First-principles data

When the 6-cation-layer CeO2(100) slab (fluorite, Fm-3m) in vacuum (at +2% biaxial strain, bare) is calculated with r2SCAN+rVV10 (remark: not checked against measurements), the avg. bond length of surface O (CN = 2) is 2.20 Å, the mean Bader charge q_B of μ_2-O at the surface is -1.12 e, the avg. bond length of surface O (CN = 4) is 2.39 Å and the mean Bader charge q_B of μ_4-O at the surface is -1.23 e.
When a freestanding polar orthorhombic (Pmn2_1) HfO2 (101) slab with 6 cation layers (indexed on a 3.4 × 5.1 × 3.8 Å cell, with 1 H2O taken up on each face per 26 Å² cell, faces named by its polarization as cut) is calculated with r2SCAN+rVV10 (remark: not checked against measurements; the film left that phase as it relaxed, and what it became depends on the search), the average M–O_2c bond length on the positive polar face is 1.98 Å, the ⟨q_Bader⟩ of O_2c at the positive polar surface is -1.26 e, the average M–O_3c bond length on the positive polar face is 2.11 Å, the ⟨q_Bader⟩ of O_3c at the positive polar surface is -1.33 e, the mean metal–OH distance for OH bonded to 2 metal atoms at the positive polar face is 2.15 Å and the average QTAIM charge of OH with 2 cation neighbors at the surface with positive polarization charge is -0.67 e.